Simulation summary

cubic BaZrO3 [Pm-3m] / PBEsol / average electron effective mass: 0.49 m0
ordered ZnSe0.5Te0.25S0.25 [Pm], superlattice, 2/2 stacking / PBEsol / average electron effective mass: 0.11 m0